Calculated properties

Task: estimate the r2SCAN+rVV10 result for a Cl atom (bonded to Cl, and to Hf of the surface) of intact adsorbed Cl2 on a-HfO2 (6.7 F/nm²) (surface coverage 0.84 nm⁻²) (remark: one small patch, and a learned potential made the glass; the surface is metastable, as it has a lower form).
Answer: bond length Cl-Cl 2.02 Å, bond length Cl-Hf (to the surface) 3.07 Å and height above the adsorbate-free surface's top heavy atom -1.4 Å